{"formula": "ScPd15Cu4", "sg": "P4/mmm", "case": "interstitial C", "xc": "r2SCAN", "binding energy of one added C atom [eV]": -0.79, "volume that one added C atom takes up [Å³]": 10.3, "change of the cell's net moment with one C atom added [μB]": 0.00}
{"formula": "Zr₅N₂", "sg": "C2/c", "case": "carbon interstitial defect (Cᵢ)", "xc": "r2SCAN", "binding energy of one added C atom [eV]": 1.56, "volume that one added C atom takes up [Å³]": 1.9, "change of the cell's net moment with one C atom added [μB]": 0.00}
{"formula": "Ti₅TaC₃", "sg": "C2/m", "case": "carbon self-interstitial (Cᵢ)", "xc": "r2SCAN", "binding energy of one added C atom [eV]": 0.95, "volume that one added C atom takes up [Å³]": 2.1, "change of the cell's net moment with one C atom added [μB]": 0.00}
{"formula": "WPt₂", "sg": "Immm", "case": "carbon interstitial defect (Cᵢ)", "xc": "r2SCAN", "binding energy of one added C atom [eV]": -2.32, "volume that one added C atom takes up [Å³]": 8.0, "change of the cell's net moment with one C atom added [μB]": 0.00}
{"formula": "InTe5", "sg": "Cm", "case": "interstitial C", "xc": "r²SCAN+rVV10", "binding energy of one added C atom [eV]": -2.64, "volume that one added C atom takes up [Å³]": 42.6, "change of the cell's net moment with one C atom added [μB]": 0.00}
{"formula": "Fe₁₄AlGe", "sg": "Cmmm", "case": "carbon interstitial defect (Cᵢ)", "xc": "r2SCAN", "binding energy of one added C atom [eV]": -0.59, "volume that one added C atom takes up [Å³]": 5.2, "change of the cell's net moment with one C atom added [μB]": -0.60}
{"formula": "cobalt carbodiimide", "sg": "P6₃/mmc", "case": "carbon self-interstitial (Cᵢ)", "xc": "r2SCAN", "remark": "with the framework broken", "binding energy of one added C atom [eV]": -4.43}
{"formula": "HfTiPd6", "sg": "P63/mmc", "case": "interstitial C", "xc": "r2SCAN", "binding energy of one added C atom [eV]": -2.24, "volume that one added C atom takes up [Å³]": 9.2, "change of the cell's net moment with one C atom added [μB]": 0.00}
{"formula": "ScSi3", "sg": "Cmcm", "case": "interstitial C", "xc": "r2SCAN", "remark": "with one Si atom pushed out of its site, with the framework broken", "binding energy of one added C atom [eV]": -1.42}
{"formula": "magnesium tin nitride", "sg": "Pna2₁", "case": "carbon interstitial defect (Cᵢ)", "xc": "r2SCAN", "binding energy of one added C atom [eV]": -3.66, "volume that one added C atom takes up [Å³]": 14.1, "change of the cell's net moment with one C atom added [μB]": 0.00}
{"formula": "Fe5SiB2", "sg": "I4/mcm", "case": "interstitial C", "xc": "r2SCAN", "binding energy of one added C atom [eV]": -2.75, "volume that one added C atom takes up [Å³]": 4.1, "change of the cell's net moment with one C atom added [μB]": -1.69}
{"formula": "TaV₃C", "sg": "Pnma", "case": "carbon self-interstitial (Cᵢ)", "xc": "PBEsol", "binding energy of one added C atom [eV]": 0.82, "volume that one added C atom takes up [Å³]": 6.1, "change of the cell's net moment with one C atom added [μB]": 0.00}